With HSE12s, we obtain for a (110) film of Mn2CoZn (about 8 Å thick, with Hg for the outermost Zn) (remark: doubtful) a workfunction of 4.33 eV.

With HSEsol, we obtain for the (100) surface of tetragonal BaAg2BiAs (barium silver bismuth arsenide) (No. 129) (4.7 Å film) (remark: doubtful: it includes the strain energy of another functional's geometry) a γ_surf of 0.67 J m⁻².

With r2SCAN meta-GGA, we obtain for substitutional Mo on the Zr site in tetragonal ZrNi2Si2 (zirconium nickel silicide) (No. 139) (1 in 5) an a-axis length of 3.686 angstrom, a length of lattice vector c of 9.785 angstrom, a doped-site bond distance d_avg, averaged over the 16 nearest neighbours of 2.945 angstrom and a ΔV/V (per-atom volumes) of -1.958 %.

With DFT (PBEsol), we obtain for Zr4RuAlC2 (P-6m2) a bulk modulus B of 154 GPa.

With DFT (PBEsol), we obtain for a (100) slab of intermetallic Sc2Co2Zn (about 10 Å thick (on the ordered crystal's own axes), with Fe for the outermost Co) a density of states N(E) averaged over approximately EF ± 0.2 eV of 0.912 states/eV per atom, an electron spin polarization in an energy window around EF of -28.67 % and a largest local spin magnetic moment μ_spin of 1.623 μ_B.

With r2SCAN meta-GGA, we obtain for the (100) surface of TiPt3 (I4/mmm) (5.8 Å film) a calculated energy gap of 0.00 eV.

Calculations on orthorhombic Ni6In2Sn3Sb (nickel indium tin antimonide) (No. 25) with r2SCAN meta-GGA yield a density of states N(E) averaged over approximately EF ± 0.4 eV of 0.553 states/eV per atom, a GH of 49.74 GPa, a Young's modulus E in the Hill approximation of 131.4 GPa, a Voigt-Reuss-Hill Poisson ratio ν_VRH of 0.321, a vL (polycrystal) of 4.684 km s⁻¹ and a vt (polycrystal) of 2.405 km s⁻¹.

Calculations on orthorhombic ordered Ge0.25Si0.75(100) (No. 59) (9.7 Å film, hydrogen-capped) with DFT (PBEsol) yield an electron affinity of 3.63 eV.

With r2SCAN meta-GGA, we obtain for a neutral vacant Nb site (14-fold site) in orthorhombic intermetallic NbCo2Sn (No. 51) (32-atom cell) (remark: doubtful) a density of states N(E) averaged over approximately EF ± 0.4 eV of 0.220 states/eV per atom, an electron spin polarization in an energy window around EF of 84.98 %, a total magnetic moment per cell of 19 μ_B and a largest local spin magnetic moment μ_spin of 1.340 μ_B.

Calculations on Ga substituting for Si in LiInSi2O6 (C2/c) (1 in 8) with PET-OMat-S (machine-learned potential) yield an energy of substitution of 4.74 eV.

With HSE06 hybrid DFT, we obtain for tetragonal Cs2TiClBr5(100) (No. 107) (11.2 Å film) a calculated direct gap Eg,dir of 2.685 eV.

Calculations on InSb5Te9 (P31m) with r2SCAN+D3(BJ) yield a Sb2Te3–In2Te3 mixing energy (P-3m1 endmembers as reference) of -6.161 meV per atom.